First-principles data

With PBEsol, we obtain for stannite copper cadmium tin selenide ((001) biaxial strain, ε = +1%) (remark: doubtful) an average of the two in-plane principal stresses (tension taken as positive) of 0.530 GPa. With PBEsol, we obtain for Se1 Te11 (No. 5) (biaxially strained by +2% in the (001) plane, cell otherwise fixed) an average of the two in-plane principal stresses (tension taken as positive) of 1.742 GPa. With r2SCAN, we obtain for WS3 (tungsten trisulphide) (No. 221) ((111) biaxial strain, ε = -1.2%) an average of the two in-plane principal stresses (tension taken as positive) of -1.507 GPa. Calculations on SrCaCu2O4 (I4/mmm) (-0.5% biaxial strain in the (001) plane) with PBE (remark: doubtful) yield an average of the two in-plane principal stresses (tension taken as positive) of -1.933 GPa. With PBEsol, we obtain for Sc2InGaO6 (scandium indium gallium oxide) (No. 146) (biaxially strained by -2.25% in the (0001) plane, cell otherwise fixed) an average of the two in-plane principal stresses (tension taken as positive) of -12.10 GPa. With PBEsol, we obtain for In3Al5Sb8 (Cm) (+3% biaxial strain in the (010) plane, other dimensions held) an average of the two in-plane principal stresses (tension taken as positive) of 3.091 GPa. With PBEsol, we obtain for Hf3Zr2O10 (I4/mmm) (+3% biaxial strain in the (001) plane) an average of the two in-plane principal stresses (tension taken as positive) of 17.39 GPa. With LDA, we obtain for Al1 As1 In2 Sb2 (No. 44) ((001) biaxial strain, ε = -4.5%) an average of the two in-plane principal stresses (tension taken as positive) of -3.972 GPa. Calculations on SrTiO3 (R3m) (+2.25% biaxial strain in the (11-20) plane) with PBE yield an average of the two in-plane principal stresses (tension taken as positive) of 5.175 GPa. With rev-vdW-DF2, we obtain for Ge3 Se3 Sn1 Te1 (No. 6) ((001) biaxial strain, ε = -1.5%) an average of the two in-plane principal stresses (tension taken as positive) of -1.141 GPa. With PBE, we obtain for 4H-germanium (No. 194) ((0001) biaxial strain, ε = +2.4%) an average of the two in-plane principal stresses (tension taken as positive) of 3.054 GPa. Calculations on orthorhombic-I HfO2 (Pbca) (+1.6% biaxial strain in the (100) plane) with PBEsol yield an average of the two in-plane principal stresses (tension taken as positive) of 5.330 GPa. Calculations on As1 Nb2 O10 Sb1 (No. 6) ((001) biaxial strain, ε = +3.6%) with r2SCAN yield an average of the two in-plane principal stresses (tension taken as positive) of 10.48 GPa. With PBE, we obtain for Br3 Cs2 I3 Sn2 (No. 47) ((001) biaxial strain, ε = -1.5%) an average of the two in-plane principal stresses (tension taken as positive) of -0.748 GPa. Calculations on LaRe3Si2 (lanthanum rhenium silicide) (No. 191) (biaxially strained by +3% in the (0001) plane, cell otherwise fixed) with PBEsol yield an average of the two in-plane principal stresses (tension taken as positive) of 12.28 GPa. With PBE, we obtain for In4GaSb5 (indium gallium antimonide) (No. 8) ((001) biaxial strain, ε = +2.4%) an average of the two in-plane principal stresses (tension taken as positive) of 1.480 GPa.